Computed values

formula & method & remark & result \\
\hline
one Co adatom at the triangular-microfaceted B step of the Ag(111) surface & transition-state theory on PBEsol with r2SCAN+rVV10's prefactor & the same calculation in r2SCAN+rVV10 missed its lab check on barriers; the prefactor is assumed, and may be tenfold off & rate constant k(25 °C) per path for descent of the step by the exchange mechanism 7.5e+10 s⁻¹ \\
single Bi adatom at a close-packed step of Al(100) & transition-state theory on RPBE with r2SCAN+rVV10's prefactor & the same calculation in r2SCAN+rVV10 missed its lab check on barriers; the prefactor is assumed, and may be tenfold off & rate constant k(25 °C) per path for descent of the step by the exchange mechanism 7.8e-05 s⁻¹; rate constant k(100 °C) per path for descent of the step by the exchange mechanism 0.14 s⁻¹; rate constant k(250 °C) per path for descent of the step by the exchange mechanism 760 s⁻¹; rate constant k(400 °C) per path for descent of the step by the exchange mechanism 88000 s⁻¹ \\